Computed values

Compound  Case  Functional  Integrated spin density summed over all C sites [electrons]  Integrated spin density summed over all F sites [electrons]  Integrated spin density summed over all Si sites [electrons]  Integrated spin density summed over all V sites [electrons]
4H-carborundum  F substitutional on C adjacent to a vanadium substitutional on Si, polytype 4H, defect charge 0, total spin 1, occupying hexagonal silicon and quasicubic carbon lattice sites, point group close to Cs  r2SCAN on HSE06 geometries  -0.01  0.05  0.16  1.81